Computed values

crystal  space group  theory  result
C5H4O2N2  P21/m  r²SCAN+rVV10  mean Bader basin volume (C) 8.2 Å³; mean Bader basin volume (H) 4.5 Å³; mean Bader basin volume (O) 17.1 Å³; mean Bader basin volume (N) 14.4 Å³
BaCaBiH  P4/nmm  r²SCAN+rVV10  mean Bader basin volume (Ba) 30.1 Å³; mean Bader basin volume (Ca) 16.6 Å³; mean Bader basin volume (Bi) 59.4 Å³; mean Bader basin volume (H) 13.6 Å³
PS5Cl  P1  r²SCAN+rVV10  mean Bader basin volume (P) 10.0 Å³; mean Bader basin volume (S) 28.0 Å³; mean Bader basin volume (Cl) 30.2 Å³
ZrSi  Pnma  r2SCAN  mean Bader basin volume (Zr) 15.1 Å³; mean Bader basin volume (Si) 20.2 Å³
Y2RhAu  Amm2  r2SCAN  mean Bader basin volume (Y) 15.8 Å³; mean Bader basin volume (Rh) 28.5 Å³; mean Bader basin volume (Au) 29.5 Å³
Zr2AuSb3  P-4m2  r2SCAN  mean Bader basin volume (Zr) 15.3 Å³; mean Bader basin volume (Au) 23.5 Å³; mean Bader basin volume (Sb) 28.2 Å³
CaW2O6  P1  r²SCAN+U  mean Bader basin volume (Ca) 11.5 Å³; mean Bader basin volume (W) 9.6 Å³; mean Bader basin volume (O) 13.6 Å³
BaLaCuTe3  Pnma  r²SCAN+rVV10  mean Bader basin volume (Ba) 28.6 Å³; mean Bader basin volume (La) 22.9 Å³; mean Bader basin volume (Cu) 17.1 Å³; mean Bader basin volume (Te) 43.5 Å³
Y2AuGe2  C2/m  r2SCAN  mean Bader basin volume (Y) 16.5 Å³; mean Bader basin volume (Au) 25.3 Å³; mean Bader basin volume (Ge) 24.4 Å³
CaCuP2O7  P-1  r²SCAN+U  mean Bader basin volume (Ca) 12.1 Å³; mean Bader basin volume (Cu) 9.8 Å³; mean Bader basin volume (P) 2.8 Å³; mean Bader basin volume (O) 14.4 Å³
Mg3Se2S  Immm  r2SCAN  mean Bader basin volume (Mg) 5.9 Å³; mean Bader basin volume (Se) 34.1 Å³; mean Bader basin volume (S) 31.2 Å³
DyNi2Si2  I4/mmm  r2SCAN  mean Bader basin volume (Dy) 15.3 Å³; mean Bader basin volume (Ni) 13.8 Å³; mean Bader basin volume (Si) 15.4 Å³
CeEuAu2  P2_1/m  r2SCAN  mean Bader basin volume (Ce) 23.2 Å³; mean Bader basin volume (Eu) 21.4 Å³; mean Bader basin volume (Au) 31.4 Å³
C24H26N4O6S2  P-1  r²SCAN+rVV10  mean Bader basin volume (C) 10.2 Å³; mean Bader basin volume (H) 5.7 Å³; mean Bader basin volume (O) 17.3 Å³; mean Bader basin volume (N) 13.9 Å³; mean Bader basin volume (S) 5.2 Å³
BiCu3Ni4O12  Im-3  r²SCAN+U  mean Bader basin volume (Bi) 14.4 Å³; mean Bader basin volume (Cu) 8.7 Å³; mean Bader basin volume (Ni) 7.2 Å³; mean Bader basin volume (O) 10.0 Å³
Li13P4N10Br3  Fm-3m  r2SCAN  mean Bader basin volume (Li) 3.3 Å³; mean Bader basin volume (P) 3.6 Å³; mean Bader basin volume (N) 17.7 Å³; mean Bader basin volume (Br) 35.8 Å³
Zr2Ni2GaBi  I-42d  r2SCAN  mean Bader basin volume (Zr) 15.1 Å³; mean Bader basin volume (Ni) 17.2 Å³; mean Bader basin volume (Ga) 19.5 Å³; mean Bader basin volume (Bi) 27.4 Å³
NiAuGe2  P-3m1  r2SCAN  mean Bader basin volume (Ni) 11.8 Å³; mean Bader basin volume (Au) 21.4 Å³; mean Bader basin volume (Ge) 15.8 Å³
Ca6Pd2Bi  Immm  r2SCAN  mean Bader basin volume (Ca) 18.2 Å³; mean Bader basin volume (Pd) 41.4 Å³; mean Bader basin volume (Bi) 60.7 Å³
Ca2FeCoB2  P-4m2  r²SCAN+rVV10  mean Bader basin volume (Ca) 21.1 Å³; mean Bader basin volume (Fe) 11.9 Å³; mean Bader basin volume (Co) 12.3 Å³; mean Bader basin volume (B) 16.1 Å³
LaAg2Zn  Fm-3m  r2SCAN  mean Bader basin volume (La) 21.4 Å³; mean Bader basin volume (Ag) 23.7 Å³; mean Bader basin volume (Zn) 19.5 Å³
Ti5Rh4Pd  Pmmm  r2SCAN  mean Bader basin volume (Ti) 9.9 Å³; mean Bader basin volume (Rh) 19.8 Å³; mean Bader basin volume (Pd) 20.6 Å³
Mo4N3  Imm2  r2SCAN  mean Bader basin volume (Mo) 12.2 Å³; mean Bader basin volume (N) 9.1 Å³
Ba2Mg5Ga3  Ibam  r2SCAN  mean Bader basin volume (Ba) 30.4 Å³; mean Bader basin volume (Mg) 14.8 Å³; mean Bader basin volume (Ga) 46.3 Å³
RhIr(BO3)2  R-3  r2SCAN  mean Bader basin volume (Rh) 11.7 Å³; mean Bader basin volume (Ir) 12.8 Å³; mean Bader basin volume (B) 1.5 Å³; mean Bader basin volume (O) 10.6 Å³
Ti2Ni2CuAl5  P4/mbm  r2SCAN  mean Bader basin volume (Ti) 11.3 Å³; mean Bader basin volume (Ni) 23.2 Å³; mean Bader basin volume (Cu) 17.4 Å³; mean Bader basin volume (Al) 11.1 Å³
TlAcTeO6  P-31c  r2SCAN  mean Bader basin volume (Tl) 16.0 Å³; mean Bader basin volume (Ac) 23.1 Å³; mean Bader basin volume (Te) 8.5 Å³; mean Bader basin volume (O) 15.5 Å³
Cs6OBr3  R-3c  r²SCAN+rVV10  mean Bader basin volume (Cs) 43.2 Å³; mean Bader basin volume (O) 19.0 Å³; mean Bader basin volume (Br) 47.6 Å³
Ag2HgSnI6  P1  r²SCAN+rVV10  mean Bader basin volume (Ag) 22.5 Å³; mean Bader basin volume (Hg) 26.8 Å³; mean Bader basin volume (Sn) 25.8 Å³; mean Bader basin volume (I) 44.7 Å³
ScNi4Cu2  I4/mmm  r2SCAN  mean Bader basin volume (Sc) 10.2 Å³; mean Bader basin volume (Ni) 13.0 Å³; mean Bader basin volume (Cu) 11.6 Å³
BaSnSe2F  P4/nmm  r²SCAN+rVV10  mean Bader basin volume (Ba) 24.0 Å³; mean Bader basin volume (Sn) 21.5 Å³; mean Bader basin volume (Se) 32.9 Å³; mean Bader basin volume (F) 14.3 Å³
Cs3Pb2P7O21  P-1  r2SCAN  mean Bader basin volume (Cs) 36.6 Å³; mean Bader basin volume (Pb) 22.2 Å³; mean Bader basin volume (P) 3.0 Å³; mean Bader basin volume (O) 17.3 Å³